According to r2SCAN+rVV10, orthorhombic bismuth molybdenum oxide BiMoO4 (space group Cmcm, #63) has a heat of formation of -1.88 eV/atom.
At the r2SCAN+U+rVV10 level, CoSnWO6 (space group P2/c) shows a heat of formation of -1.96 eV/atom.